Simulation summary

r2SCAN+rVV10 predicts that orthorhombic Tl2TiO5 (Pnma, #62) has a bulk modulus B of 131 GPa.
r2SCAN predicts that monoclinic SrCa2SiO5 (P21/c, #14) has a volume per atom of 14 Å^3/atom.
PBEsol gives La4Os12Ir3As49 (R-3) a rigidity modulus of 84 GPa and a Young's modulus of elasticity of 210 GPa.
HSE06 gives Se2S (C2) a calculated minimum direct energy gap of 2.26 eV and a calculated band gap in the presence of spin-orbit coupling of 2.05 eV.